Calculated properties

| Formula | Symmetry | Theory | Remark | Enthalpy of formation [eV per atom] | observed |
|---|---|---|---|---|---|
| B1 yttrium antimonide | - | PBE | doubtful: it includes the strain energy of another functional's geometry | -1.18 | formation enthalpy = -50 kcal/mol, or -1.08 eV/atom (NaCl type) |
| LiInSe2 | Pna21 | PBEsol+D3(BJ) | doubtful: it includes the strain energy of another functional's geometry | -0.79 | - |
| Ga2Al4ZnAgHf4 | P-1 | PET-OMAD-S (machine-learned potential) | - | -0.42 | - |
| AlIn3As4 | P-43m | PBEsol | - | -0.25 | - |
| LiNiOS | P3m1 | r2SCAN+rVV10 | - | -1.03 | - |
| rutile iridium oxide | - | PBE | doubtful: it includes the strain energy of another functional's geometry | -0.78 | formation enthalpy = -249.4 kJ/mol (tetragonal, 298 K) |
| HfZrTi2O8 | P2 | PBEsol | doubtful: it includes the strain energy of another functional's geometry | -3.28 | - |
| Co3Ni2Si10 | R-3m | r2SCAN+rVV10 | doubtful: it includes the strain energy of another functional's geometry | -0.43 | - |
| NbTaLu2O8 | P2 | r2SCAN | - | -3.51 | - |
| Nb3TaAsP3 | Cm | PBE | - | -0.92 | - |
| I-copper tungsten sulfide | - | PET-OMAD-S+D3(BJ) (machine-learned potential) | - | -0.46 | - |
| YInN2 | P4/mmm | RPBE | doubtful: it includes the strain energy of another functional's geometry | -0.51 | - |